Computed values

gaseous BCl2(hmds) (name: (bis(trimethylsilyl)amino)dichloroborane) was studied in binary-encounter-Bethe (BEB) theory on Hartree-Fock orbitals with an ωB97M-V threshold (remark: not checked against measurements), where its σ_ion (total, electron impact, 10 eV) equals 0.0872 Å², its σ_ion (total, electron impact, 12 eV) equals 0.421 Å², its σ_ion (total, electron impact, 15 eV) equals 2.89 Å², its σ_ion (total, electron impact, 20 eV) equals 10.4 Å², its σ_ion (total, electron impact, 30 eV) equals 21.2 Å² and its σ_ion (total, electron impact, 50 eV) equals 30.2 Å².

Ir(hfac)(CO)2 adsorbed on Ir(211) precovered with 5.5 CH3 per nm² (1.82 nm² cell, hfac: hexafluoroacetylacetonate) was studied in rev-vdW-DF2, where its Ir-O bond length of the adsorbed species equals 2.19 Å and its maximum C–F bond distance in the adsorbate equals 1.36 Å.

Within DFT (r2SCAN), Al substituting for Si at the coincidence interface of C54 TiSi2(001) with bcc Ta(110) (one solute atom per 1.18 nm², matched at 6:15 surface cells, rotated by 10.7°, Ta strained by 1.6% and 0.2%, with a the shortest axis and c the longest) (remark: this method missed its lab check; an idealized interface, with no sites tried inside the Ta; the conductor would break within itself first) is found to have a change in ideal work of separation per segregant atom, Rice-Wang thermodynamic model, segregant on the TiSi2 fracture surface (negative if embrittling) of -0.01 eV and an areal change in work of separation caused by the solute (negative if embrittling), solute on the TiSi2 fracture surface of 0.00 J m⁻².

Within DFT (r2SCAN), an O atom (bonded to 4 In; 3.09 Å from the defect) at an O vacancy holding two H (charge +2; as one H on metal and a hydroxyl; the missing O was bonded to 2 In and 2 Zn; nearest metals In at 1.9 Å, Zn at 2.1 Å, Zn at 2.2 Å, In at 2.6 Å and Zn at 3.7 Å) in amorphous In-Ga-Zn-O (In:Ga:Zn = 5:1:3) (remark: such values missed their lab check; a learned potential made the glass) is found to have a ¹⁷O C_Q of 2.10 MHz and an asymmetry parameter of the nuclear quadrupole interaction of 0.89.

An O atom (bonded to 1 Ga and 2 Zn; 2.75 Å from the defect) at an O vacancy holding two H (charge 0; as two H on metals; the missing O was bonded to 1 Ga and 3 Zn; nearest metals Ga at 1.6 Å, Zn at 2.1 Å, Zn at 2.2 Å, Zn at 3.0 Å and Zn at 3.5 Å) in non-crystalline Ga-Zn oxide of metal composition Ga:Zn = 1:5 was studied in DFT (r2SCAN) (remark: not checked against measurements; a learned potential made the glass; includes a lasting rearrangement of the glass; with the core hole its sign may differ), where its initial-state ΔBE(O 1s) vs. the O mean in the defect-free film equals -0.16 eV and its O 1s binding energy shift in the initial-state approximation, relative to the same atom without the defect equals 0.20 eV.

Within rev-vdW-DF2, an ordered monolayer of the thiol C11H25NS (R-SH → RS* + ½ H2, R = 11-aminoundecyl) on bare Ta(110) substrate (packing density 3.72 molecules/nm², 2 per supercell) (remark: this kind of calculation missed its lab check) is found to have a film thickness from the topmost atom of the uncoated substrate to the topmost atom of the monolayer, ignoring hydrogen of 12.2 Å.

Ar randomly substituted for Al in AlNi in Pm-3m, cubic (2.8 defects per 100 lattice sites, i.e. 6% of the Al sublattice) was studied in r2SCAN on PBEsol geometries (remark: many defects may have changed form on relaxing), where its approximate relative contribution of nickel to the PDOS at E_F equals 91 %, its approximate relative contribution of aluminum to the PDOS at E_F equals 8 % and its approximate relative contribution of argon to the PDOS at E_F equals 1 %.

SnO2 (P42/mnm) with P on 2.08% of the Sn sites (5.7×10²⁰ cm⁻³) (periodic array of neutral dopants, at the undoped r2SCAN lattice, no spin-orbit coupling) was studied in TASK on r2SCAN geometries (remark: not checked against measurements), where its penetration of the Fermi level into the conduction band of the impurity-free host with as many electrons in a uniform positive background equals 0.829 eV.

Within DFT (r2SCAN), an Ge atom inserted into amorphous Ta2O5 (E_F = (E_VBM + E_CBM)/2) (remark: not checked against measurements; a learned potential made the glass) is found to have an equilibrium charge state of 4 e.

Within PBEsol on rescaled r2SCAN geometries, the V_C–B complex in CV in Fm-3m, cubic (B neighboring 6 V, incl. C vacancy formation, μ_B from B2H6 with H2 as product, μ_C from pure C) (remark: not checked against measurements; run without spin, though r2SCAN would give the crystal moments) is found to have an E_sol (no ZPE) of 0.23 eV and a zero-point-corrected dissolution energy (zero-point term from r²SCAN) of -0.09 eV.

Within PBE0-D3(BJ)//ωB97X-D3(BJ), the gas-phase proton-transfer reaction TaH2Br3 + H2 → TaH3Br2 + HBr (remark: the same calculation in ωB97M-V missed its lab check on activation energies; the saddle lies below the separated products) is found to have an activation enthalpy ΔH‡ at 298 K for the singlet pathway from isolated reactants of 131.8 kJ/mol.

The S–S complex (S_O–S_O) in m-HfO2 (charge +1, spin 1/2, on the O site with 3 Hf at a mean 2.08 Å and the O site with 3 Hf at a mean 2.08 Å, about C1 symmetry, nucleus: O with 4 Hf at 2.17 to 2.24 Å, 2.78 Å from the atom with the most spin) was studied in hybrid DFT (HSE06) (remark: this charge is never the stable one; the sign means little, as η is near 1), where its eQV_zz/h at the ¹⁷O nucleus equals -0.77 MHz and its nuclear quadrupole coupling asymmetry η equals 0.94.